Simulation summary

| formula | symmetry | case | theory | result |
|---|---|---|---|---|
| YScAgCu | P4mm | neutral Sc vacancy, 32-atom cell | r²SCAN | electronic DOS in a window of about ±0.4 eV centered on the Fermi energy 0.728 states/eV per atom |
| Ti8Si2C3N3 | P-3m1, trigonal | - | HSEsol | electronic DOS in a window of about ±0.4 eV centered on the Fermi energy 0.229 states/eV per atom |
| Ca-Pt-Pd-Ga compound CaPtPdGa2 | I-4m2, tetragonal | - | GGA-PBEsol | electronic DOS in a window of about ±0.4 eV centered on the Fermi energy 0.451 states/eV per atom |
| hafnium telluride Hf3Te2 | I4/mmm, tetragonal | Hf-site Sn (SnHf) (10-fold site), site fraction 1/15 | BEEF-vdW | electronic DOS in a window of about ±0.4 eV centered on the Fermi energy 0.571 states/eV per atom |
| Ca-Pd-Cu compound CaPd6Cu6 | C2/m, monoclinic | - | GGA-PBEsol | electronic DOS in a window of about ±0.4 eV centered on the Fermi energy 0.401 states/eV per atom |
| Sc6NiGa2 | P-62m | neutral Ga-on-Sc antisite (13-fold site), 27-atom cell | r2SCAN+rVV10 | electronic DOS in a window of about ±0.4 eV centered on the Fermi energy 0.751 states/eV per atom; spin polarization near EF 30.78 %; largest on-site spin moment 0.400 Bohr magnetons |
| Sc-Ru-Co-Ga compound Sc3RuCoGa4 | P3, trigonal | neutral Co self-interstitial (Co(i)), 27-atom simulation cell | r2SCAN+rVV10 | electronic DOS in a window of about ±0.4 eV centered on the Fermi energy 0.507 states/eV per atom |
| Sc-Ir-Ga compound Sc3Ir2Ga3 | P31m, trigonal | Sc-site Lu (LuSc), site fraction 1/9 | vdW-DF-C09 | electronic DOS in a window of about ±0.4 eV centered on the Fermi energy 0.603 states/eV per atom |
| Sc5SnTe5 | C2/m | - | HSE12s | electronic DOS in a window of about ±0.4 eV centered on the Fermi energy 0.238 states/eV per atom |
| La2Pd3TiGe4 | P-4m2 | neutral Pd-on-Ge antisite (site 1 of 3), 30-atom cell | GGA-PBEsol | electronic DOS in a window of about ±0.4 eV centered on the Fermi energy 0.554 states/eV per atom |
| strontium palladium nickel arsenide Sr2PdNi3As4 | P-4m2, tetragonal | As-site Sb (SbAs) (site 3 of 3), 25% Sb doping | r²SCAN | electronic DOS in a window of about ±0.4 eV centered on the Fermi energy 0.570 states/eV per atom |
| YbAl2 | Fd-3m | - | BEEF-vdW | electronic DOS in a window of about ±0.4 eV centered on the Fermi energy 0.479 states/eV per atom |
| Ca-Zn-Sn compound CaZnSn | Cmcm, orthorhombic | - | r²SCAN | electronic DOS in a window of about ±0.4 eV centered on the Fermi energy 0.211 states/eV per atom |
| Bi2Te3-type indium(III) telluride | R-3m, rhombohedral | - | DFT-LDA | electronic DOS in a window of about ±0.4 eV centered on the Fermi energy 0.394 states/eV per atom |
| TaW3S3Se5 | Cm, monoclinic | neutral Ta-on-W antisite defect (TaW) (next to 1 S and 5 Se), 24-atom simulation cell | optB88-vdW | electronic DOS in a window of about ±0.4 eV centered on the Fermi energy 0.438 states/eV per atom |
| MgZr3 | Pmmn | neutral Mg vacancy, 32-atom cell | DFT-LDA | electronic DOS in a window of about ±0.4 eV centered on the Fermi energy 1.184 states/eV per atom |